[r2SCAN-D4//ωB97X-D3(BJ)] the gas-phase dissociative ionization e⁻ + Mo(NCMe)2 → Mo(NCMe)⁺ (rearranged) + MeCN + 2 e⁻, NCMe: acetonitrile (remark: not checked against measurements; an electronic state is unsure): thermochemical threshold energy at 0 K = 6.19 eV